- dissociation SiH3CH3* → SiH2CH3* + H* on the mixed Ru/Si-terminated RuSi(110) surface (CsCl structure) precovered with 3.1 PF3 per nm², surface cell area 0.97 nm²: RPBE//rev-vdW-DF2 (remark: not checked against measurements; it may split as it lands) ΔrE for separately adsorbed species -0.09 eV
- reaction Rh(CH2CHCHCH2)* + O* → Rh* + CH2CHCH(CH2)O* on Rh(100): rev-vdW-DF2 (remark: this method puts whole depositions too far uphill) ΔrE for separately adsorbed species 0.64 eV
- surface reaction NH3* → NH2* + H* on aluminum-terminated D023-ZrAl3(110): rev-vdW-DF2 (remark: not checked against measurements) ΔrE for separately adsorbed species -0.88 eV
- Cl-terminated Si(100)-(2×1) (one Cl per dimer atom), etch step (*Ge)(*Si)SiCl2 + Cl(g) → (*Ge)SiCl3 + *Si• (Cl• breaking the Si-Si back bond; once the site has reacted with 1 Cl2; Ge in place of one of the site's Si neighbours), 1.18 nm² surface cell: rev-vdW-DF2//r2SCAN+rVV10 (remark: not checked against measurements; includes the strain of a crowded layer; without the halogen atom's spin-orbit coupling) relative energy of the product at the best site found (separated reactants as zero) -2.42 eV
- the reaction Ni(dmap)* + H* → Ni* + Hdmap* on Al-terminated Ni2Al3(10-11), Hdmap: 1-dimethylamino-2-propanol, dmap: 1-dimethylamino-2-propoxide: RPBE//rev-vdW-DF2 (remark: this method puts whole depositions too far uphill) ΔrE for separately adsorbed species 1.87 eV
- reaction HfCp2Cl2* + Si* → HfCp2Cl* + SiCl* on Si-terminated HfSi(210) (axes b < c < a): r2SCAN+rVV10//rev-vdW-DF2 (remark: this method puts whole depositions too far uphill) ΔrE for separately adsorbed species 0.71 eV
- amorphous GeS2, reaction Ge-S + H2 → Ge-H + H-S of one molecule with one Ge-S bond, at one 2.22 Å bond picked as typical, with the attacked Ge bonded to 4 S, and the leaving S to 2 Ge at an angle of 106° to the bond: r2SCAN on r2SCAN+rVV10 geometries (remark: the same calculation in r2SCAN+rVV10 missed its lab check on reaction energies; a learned potential made the glass) ΔrE relative to the infinitely separated molecule and glass, negative if exoergic 0.49 eV
- Co(PF3)3* → Co(PF3)2* + PF3* on Co(0001): rev-vdW-DF2 (remark: this method puts whole depositions too far uphill; a bond is so stretched that an adsorbate may be little more than its pieces; a ligand is bound by another atom than usual) ΔrE for separately adsorbed species -0.19 eV
- GaF3(01-12), fivefold site, ligand transfer F* + HI → I* + HF, which hands I to a top Ga atom (originally bonded to 5 F), 2.01 nm² surface cell: ωB97M-V//r2SCAN+rVV10 (remark: not checked against measurements; the product has a lower form) net reaction energy including product desorption, relative to the separated reactants 0.52 eV, desorption energy of the gaseous reaction product 0.72 eV
- the reaction Ti(NH3)CpCl* → Ti(NH3)(Cp)* + Cl* on N/Ti-terminated TiN(100): r2SCAN+rVV10//rev-vdW-DF2 (remark: this method puts whole depositions too far uphill) ΔrE for separately adsorbed species 0.88 eV
- reaction Al(N(CH3)2)(iPr-amd)* → Al(iPr-amd)* + N(CH3)2* on Al-terminated NiAl(100), iPr-amd: N,N'-diisopropylacetamidinate: r2SCAN+rVV10//rev-vdW-DF2 (remark: this method puts whole depositions too far uphill) ΔrE for separately adsorbed species -0.36 eV
- bond scission SiH3CH3* → SiH2CH3* + H* on Ni/Si-terminated NiSi(111) bearing 1.9 coadsorbed dimethylaminopropoxide (dmap) per nm², 1.54 nm² cell, dmap: 1-dimethylamino-2-propoxide: optB88-vdW//rev-vdW-DF2 (remark: not checked against measurements; an adsorbed state may be short-lived; the layer rearranges into a lower form than its reference; the layer has a lower arrangement that the search missed) ΔrE for separately adsorbed species -1.18 eV
- the reaction ZrI* + H* → Zr* + HI* on Si-terminated ZrSi2(021) (axes c < a < b): r2SCAN+rVV10//rev-vdW-DF2 (remark: this method puts whole depositions too far uphill) ΔrE for separately adsorbed species 2.64 eV
- a-Ta2O5 surface with OH coverage of 4.7 nm⁻², etch step *Ta + *OH + HF(g) → *Ta-F + H2O(g) (HF turning OH into H2O), Ta site with six starting O neighbours at 1.90, 1.90, 1.90, 2.04, 2.09, 2.10 Å, cell area 1.27 nm²: HSE06-D3(BJ)//r2SCAN+rVV10 (remark: not checked against measurements; one patch of a glass that a learned potential made; the surface is metastable, as it has a lower form) energy of the separated products relative to the separated reactants 0.49 eV, ΔE_rxn (separated reactants → separated products, best site found) -0.53 eV, reaction energy from separated reactants to adsorbed products -0.69 eV
- reaction Al(Me-amd)Cl2* → Al(Me-amd)Cl* + Cl* on Al/Cu-terminated η2-CuAl(001) (axes b < c < a), Me-amd: N,N'-dimethylacetamidinate: RPBE//rev-vdW-DF2 (remark: this method puts whole depositions too far uphill) ΔrE for separately adsorbed species -0.33 eV
- RuO2(110) at zero adsorbate coverage, etch step *OH + *OH → *O + H2O(g) (H2O forming from OH and a neighbouring OH; once the site has reacted with 2 HBr), 1.18 nm² surface cell: RPBE//r2SCAN+rVV10 (remark: not checked against measurements; its electronic state is in doubt; other bonds change too; r2SCAN+rVV10's magnetism here may be an artefact; the initial surface may have a lower form) reaction energy to the separated products, at the best site found 1.05 eV